Calculated properties

cubic cobalt monoaluminide (CoAl) (Pm-3m), disorder due to antisite defects, order parameter η = 0.51 (η = 1 ordered, η = 0 random), parallel initial spins, ions fixed, isotropic average, Mott two-current model (channel conductivities added) by r²SCAN + Kubo-Greenwood on PBEsol geometries (remark: not checked against measurements; spin mixing could raise it; functionals differ widely on it; a cell changed shape, which a film might not allow; this functional tends to overestimate metals' moments) => residual resistivity 94.4 μΩ cm
cubic elemental rhodium (Rh) (Fm-3m), random distribution of Ge on the Rh sublattice, N_defects/N_sites = 12.0/100, static ions, directional average by LDA + Kubo-Greenwood on PBEsol geometries => residual resistivity 43.4 μΩ cm, residual resistivity per defect concentration 3.6 μΩ cm per % of sites
Mo (Im-3m), randomly placed Hf atoms on Mo sites, 12.0 per 100 lattice sites, atoms at rest, averaged over directions by LDA + Kubo-Greenwood on PBEsol geometries => residual resistivity 11.0 μΩ cm, residual resistivity per defect concentration 0.92 μΩ cm per % of sites
cubic cobalt monosilicide (CoSi) (P2₁3), randomly distributed O interstitials, defect-to-lattice-site ratio 12.0:100, initial spin moments aligned parallel, no thermal displacements, directional average, majority and minority spin channels as parallel resistors by LDA + Kubo-Greenwood on PBEsol geometries (remark: not checked against measurements; spin mixing could raise it; unreliable and perhaps mostly an artifact, as the method gives even the perfect crystal a sizable resistivity; the host has few or slow carriers, so it may be off severalfold; functionals differ widely on it; a cell changed shape, which a film might not allow; not fully relaxed) => residual resistivity 332 μΩ cm, residual resistivity per defect concentration 28 μΩ cm per % of sites